| Compound | Space group | Case | Theory | Remark | Result |
|---|---|---|---|---|---|
| YSi | Cmcm | Y on Si's site paired with one Si vacancy | RPBE | not checked against measurements | E<sub>b</sub> (energy cost of separating the pair) for Si vacancy and Y on Si's site 1.48 eV |
| hydroxylated m-HfO<sub>2</sub>(-111) (2.3 terminal OH/nm², 2.3 bridging OH/nm²) | - | reaction Hf(NMe2)4 → HfC6H18N3* + C2H6N(H)* (in which the surface's O-H bond parts, with what it took from the surface in brackets; Hf(NMe2)4 = tetrakis(dimethylamido)hafnium), 1.31 nm² cell | optB88-vdW//r2SCAN+rVV10 | r2SCAN+rVV10 missed its lab check on barriers | activation barrier from the adsorbed state 0.99 eV; transition-state energy referenced to the reactants at infinite separation -1.80 eV |
| bare CoSi2(111), ending in a Si-Co-Si trilayer | - | C atom (bonded to 3 H and N; one of 4 alike) of intact adsorbed Hf(NEtMe)4, coverage 0.91 per nm² | r2SCAN+rVV10 | - | carbon–hydrogen bond length 1.09 angstrom; carbon–nitrogen bond length 1.48 angstrom; z coordinate relative to the highest non-hydrogen atom of the slab without adsorbate 2.5 angstrom |
| the reaction Ti(C6H6)2* → Ti(cyclo[CCHCHCHCHCH])(C6H6)* + H* on Si-terminated C54-TiSi2(111) precovered with 15.4 Si per nm² | - | 1.82 nm² cell | r2SCAN+rVV10//rev-vdW-DF2 | the same calculation in rev-vdW-DF2 missed its lab check on clean surfaces' barriers; the surface itself rearranges; the barrier may be too high, as the path starts above the reactants' lowest state; the layer is metastable; the barrier may be too low, as DFT didn't follow the whole path | E<sub>a</sub> from the adsorbed reactant 0.77 eV |
| clean Ge(100)-p(2×2) surface with asymmetric dimers | - | Cl atom (in Cl2HSi; bonded to Si; one of 2 alike) of reacted SiHCl3 (split into Cl2HSi (on Ge) and Cl (on Ge)), coverage 0.78 per nm² | r2SCAN ΔSCF on r2SCAN+rVV10 geometries | its lab check passed, but had no case like this; other products may be lower | Cl 2p3/2 core-electron binding energy (CEBE) from the adsorbate-free substrate's vacuum level on a scale anchored to one measured line 204.51 eV |
| Si2Cl6 adsorbed on hydroxylated hexagonal La2O3(0001), with 10.0 OH per nm² | - | coverage 0.83 per nm², intact | rev-vdW-DF2//r2SCAN+rVV10 | not checked against measurements; one of several forms of this termination; the surface is metastable, as it has a lower form; at best metastable, as a reacted form is lower in r2SCAN+rVV10; a bond of the surface opens | adsorption energy (negative if bound) -2.40 eV |
| clean Rh(111) | - | F atom (bonded to Ta; one of 3 alike) of intact adsorbed TaF5, coverage 1.01 per nm² | PBEsol ΔSCF on r2SCAN+rVV10 geometries | its lab check passed, but had no case like this | F 1s core-level binding energy relative to E<sub>F</sub> (calibrated against one experimental peak) 684.33 eV |
| decomposition of surface-bound CH<sub>3</sub>CH<sub>2</sub>CH<sub>3</sub> to surface-bound CH<sub>3</sub>CH<sub>2</sub>CH<sub>2</sub> and hydrogen adatom on Ir(111) | - | - | harmonic transition-state theory on rev-vdW-DF2 | this method missed its lab check on barriers | log10 k<sub>fwd</sub> (s⁻¹) at 200 °C 6.8; log10 k<sub>fwd</sub> (s⁻¹) at 300 °C 7.8; log10 k<sub>fwd</sub> (s⁻¹) at 400 °C 8.4; log₁₀(k_−1/s⁻¹), reverse step, per site with θ = 1 for each reacting adsorbate, T = 300 °C 7.1; log10 of the reaction probability per incident gas molecule at 300 °C -4.0 |
| C<sub>4</sub>H<sub>2</sub>(g) + e⁻ → C<sub>2</sub>H⁻(g) + C<sub>2</sub>H(g) | - | parent molecule: butadiyne | B2GP-PLYP-D3(BJ)//ωB97X-D3(BJ) | not checked against measurements | reaction threshold energy from thermochemistry at 0 K 4.21 eV |
| single Sn adatom on α-cristobalite SiO2(101) with 4.9 F per nm² | - | unreacted with the surface | HSE06+D3(BJ)//r2SCAN+rVV10 | the same calculation in r2SCAN+rVV10 missed its lab check | binding energy relative to the free atom (positive = bound) 0.36 eV |
| gas-phase reaction ScCp2Cl → ScCp2 + Cl | - | - | optB88-vdW//PBE0-D3(BJ) | not checked against measurements | reaction enthalpy at 298 K 482.9 kJ/mol |
| RuSi (ruthenium monosilicide) | #221 | random vacancies on the Ru sublattice, 6.1 per 100 lattice sites, or 12% of the Ru sites, atoms at rest, averaged over directions | PBEsol + Kubo-Greenwood | not checked against measurements | ρ<sub>0</sub> 40.0 μΩ-cm; specific residual resistivity of the defects ρ<sub>0</sub>/c 6.5 μΩ cm per % of sites |